Calculations on the gas-phase dissociative electron attachment e⁻ + Ru(CO)3(NCMe) → Ru(CO)3⁻ + MeCN (NCMe: acetonitrile) with r²SCAN-D4//ωB97X-D3(BJ) (remark: not checked against measurements) yield a minimum energy thermochemically required for the reaction at 0 K of -0.47 eV.
Calculations on the gas-phase dissociative ionization e⁻ + Mo(NtBu)2Br → Mo(NtBu)2 + Br⁺ + 2 e⁻ with r²SCAN-D4//ωB97X-D3(BJ) (remark: not checked against measurements; a ground state's spin is unsure) yield a minimum energy thermochemically required for the reaction at 0 K of 16.05 eV.